crystal & symmetry & system & method & remark & result \\
\hline
monoclinic Tl$_2$ZrCl$_4$Br$_2$ & C2/m & - & r²SCAN & doubtful: two programs disagree under PBEsol & lattice constant c 7.294 Å \\
rhombohedral Zn$_2$ScAl$_3$O$_8$ (zinc scandium aluminum oxide) & R$\bar{3}$m & lattice parameters set to Zn$_2$ScGa$_3$O$_8$ values & HSE & - & calculated electronic band gap 5.01 eV \\
orthorhombic intermetallic Y$_2$PtZn & Amm2 & - & r2SCAN+SOC & - & enthalpy of formation -0.88 eV/atom \\
orthorhombic ordered Sc$_{0.75}$Ga$_{0.25}$N & Pmmm & +0.8% equibiaxial strain in (010) & PBEsol0 & - & calculated electronic band gap 2.16 eV \\
SnTiO3 & P21/m & -1.2% biaxial strain in the (010) plane & r2SCAN+rVV10 & - & atomic volume 13.8 Å³ per atom \\
tetragonal Cd$_2$GeSiN$_4$ & I$\bar{4}$ & - & PET-OMat-S (machine-learned potential) & - & enthalpy of formation -0.30 eV/atom \\
TlAgNa$_{2}$Br$_{6}$ & #146 & - & r²SCAN & - & density ρ 4.697 g/cm³; nearest-neighbor distance averaged over all atoms 2.814 Å; cell length a 7.269 Å; lattice constant c 19.41 Å; mean interatomic distance between bromine and its 4 nearest neighbouring atoms 2.901 Å \\
Ir6Zn3Al2Ga & Immm & +1.2% shear strain between [001] and [010] & GGA-PBEsol & - & min. optical phonon freq. at Γ (imag. as negative) 81.45 cm^-1 \\